DFT results

crystal & case & method & remark & energy difference from the wurtzite film, E − E_film(wurtzite) [meV per formula unit] \\
\hline
h-BN-like AlN with 16.7% Lu substitution on the cation sublattice, layers constrained to be planar & clamped to the wurtzite phase's (0001) plane at +2% biaxial strain, one quasi-random Al40Lu8N48 cell & DFT (r2SCAN) & not checked against measurements & 257.9 \\
h-BN-like AlN with 8.33% Gd substitution on the cation sublattice, layers constrained to be planar & clamped to the wurtzite phase's (0001) plane at -3% biaxial strain, one quasi-random Al44Gd4N48 cell & DFT-LDA & not checked against measurements & 639.6 \\
h-BN-like Al0.75Sc0.25N with 16.7% Y substitution on the cation sublattice, layers constrained to be planar & clamped to the wurtzite phase's (0001) plane at +2% biaxial strain, one quasi-random Al28Sc12Y8N48 cell & DFT (PBEsol) & not checked against measurements & 100.6 \\
h-BN-like AlN with 8.33% La substitution on the cation sublattice, layers constrained to be planar & clamped to the wurtzite phase's (0001) plane at -1% biaxial strain, one quasi-random Al44La4N48 cell & HSE06 on r²SCAN+rVV10 geometries & not checked against measurements & 498.9 \\
layered hexagonal (held flat) GaN with Sc on 33.3% of the cation sites & clamped to the wurtzite phase's (0001) plane at +2% biaxial strain, one quasi-random Ga32Sc16N48 cell & HSE06 on r²SCAN+rVV10 geometries & not checked against measurements & 228.9 \\
layered hexagonal (held flat) AlN with B on 16.7% of the cation sites & clamped to the wurtzite phase's (0001) plane at 0% biaxial strain, one quasi-random Al40B8N48 cell & DFT (PBEsol) & not checked against measurements & 351.7 \\
layered hexagonal (held flat) ZnO with Mg on 50% of the cation sites & clamped to the wurtzite phase's (0001) plane at +1% biaxial strain, one quasi-random Zn24Mg24O48 cell & DFT (PBEsol) & not checked against measurements & 119.2 \\
h-BN-like GaN with 41.7% Sc substitution on the cation sublattice, layers constrained to be planar & clamped to the wurtzite phase's (0001) plane at +1% biaxial strain, one quasi-random Ga28Sc20N48 cell & HSE06 on r²SCAN+rVV10 geometries & not checked against measurements & 214.9 \\
planar-constrained hexagonal h-AlN with 8.33% of the cations replaced by Zn and 8.33% by Si & clamped to the wurtzite phase's (0001) plane at +2% biaxial strain, one quasi-random Al40Zn4Si4N48 cell & r²SCAN+rVV10 & not checked against measurements & 314.7 \\
layered hexagonal (held flat) Al0.67Sc0.33N with B on 8.33% of the cation sites & clamped to the wurtzite phase's (0001) plane at 0% biaxial strain, one quasi-random Al28Sc16B4N48 cell & HSE06 on r²SCAN+rVV10 geometries & not checked against measurements & 192.6 \\
h-BN-like AlN with 16.7% Sc substitution on the cation sublattice, layers constrained to be planar & clamped to the wurtzite phase's (0001) plane at -1% biaxial strain, one quasi-random Al40Sc8N48 cell & r²SCAN+rVV10 & not checked against measurements & 408.0 \\
h-BN-like GaN with 33.3% In substitution on the cation sublattice, layers constrained to be planar & clamped to the wurtzite phase's (0001) plane at 0% biaxial strain, one quasi-random Ga32In16N48 cell & DFT (PBEsol) & not checked against measurements & 497.8 \\
h-BN-like GaN with 16.7% Sc substitution on the cation sublattice, layers constrained to be planar & clamped to the wurtzite phase's (0001) plane at 0% biaxial strain, one quasi-random Ga40Sc8N48 cell & DFT (PBEsol) & not checked against measurements & 424.9 \\
planar-constrained hexagonal h-AlN with 8.33% of the cations replaced by Ca and 8.33% by Si & clamped to the wurtzite phase's (0001) plane at -1% biaxial strain, one quasi-random Al40Ca4Si4N48 cell & DFT (r2SCAN) & not checked against measurements & 550.3 \\
layered hexagonal (held flat) AlN with La on 16.7% of the cation sites & clamped to the wurtzite phase's (0001) plane at +3% biaxial strain, one quasi-random Al40La8N48 cell & r²SCAN+rVV10 & not checked against measurements & 301.4 \\